Within PBEsol, Al2B3N5 in R3m (+3% uniaxial strain along [0001], other dimensions held) is found to have a me* of 0.46 m_0.
MgCd2ZnO4 in P3m1 was studied in r2SCAN+D3(BJ), where its me* equals 0.17 m_0.
Si2GeN4 in P21/m (+1.2% shear strain between [100] and [010]) was studied in r2SCAN, where its me* equals 0.42 m_0.
4H-gallium selenide (+0.5% uniaxial strain along [11-20]) was studied in rev-vdW-DF2, where its me* equals 0.09 m_0. Experiment gives unstrained GaSe (hexagonal, P63/mmc) an electron mass of 1.6 m_e (along c).
Within PBE, ordered Hf0.25Ti0.75O2 in C2/m (-1.5% uniaxial strain along [010]) (remark: doubtful) is found to have a me* of 0.85 m_0.
InAlO3 in I4/mcm was studied in PBEsol, where its me* equals 0.22 m_0.
Within r2SCAN, sodium fluoride (NaF) in Pm-3m is found to have a me* of 0.54 m_0.
Within PBE, KLaTi2O6 in P4/mmm (-1.6% biaxial strain in the (001) plane) (remark: doubtful) is found to have a me* of 0.62 m_0.